Computed values

At the r2SCAN+SOC level, ordered Ba₂.₅Ca₀.₅Mg₂(101) (P4/mmm) (4.2 Å film) shows a density of electronic states g(E) within roughly 0.2 eV on either side of the Fermi level of 1.870 states/eV per atom.